Computed values

1. amorphous SiO2 surface model (OH coverage = 4.1 nm⁻²), band of the antisymmetric Si-Cl stretch of Cl bonded to Si (one mode per cell) at the reacting site after the step O-H* + Si(nPr)Cl3 → O-Si(nPr)Cl2* + HCl, 1.5 nm² surface cell: DFT (PBEsol) (remark: not checked against measurements; one small patch, and a learned potential made the glass; the product may have lower forms; rough, from few k-points) infrared intensity (per cell, summed over both in-plane directions) 73 km/mol